Calculations on a NbB/InAlAs2(001) stack with r2SCAN with HSE06 band edges (remark: this method failed its lab check) yield an electron barrier of 0.56 eV and a hole barrier of 0.80 eV.
With r2SCAN+rVV10, we obtain for P-3m1 La2O3(0001) on Fm-3m VN(100) (remark: an idealized interface; this method failed its lab check) an inverse interface capacitance with frozen ions of 0.2 m²/F and an added equivalent oxide thickness with frozen ions of 0.1 Å.